According to r2SCAN+rVV10, a (120)-oriented surface of NaTl₃Se₄ in #13 has a γ_surf of 0.4 J m-2.